{"formula": "La2Co2Ga", "sg": "R-3m", "xc": "r2SCAN+rVV10", "N(E) within ~0.2 eV of EF [states/eV per atom]": 1.228}
{"formula": "tetragonal Co₄NbRu₅", "sg": "P4/mmm, tetragonal", "xc": "r²SCAN", "N(E) within ~0.2 eV of EF [states/eV per atom]": 1.165, "spin polarization ratio near the Fermi energy [%]": -4.67, "maximum spin magnetic moment on a single atom [μ_B]": 1.488}